According to DFT-LDA, WSTe (space group P-3m1) (-1.5% biaxial strain in the (0001) plane) has a mean atomic volume of 19.9 A^3/atom.